Task: estimate the DFT-r2SCAN result for CoIrSb2 (space group P-3m1).
Answer: unscreened plasma energy of free electrons 4.65 eV, lowest plasmon 19.71 eV, plasmonic quality −ε1/ε2 at 633 nm 0.18, sunlight absorbed by an opaque piece 43 %, daylight through a 10 nm film 33 % and mean interband ε2 from 800 to 2500 nm 36

Q: What does DFT-r2SCAN give for CeNi2Si2 (space group I4/mmm)?
A: The wavelength (dip in reflectance) is 460 nm and the reflectance (dip in reflectance) is 34 %.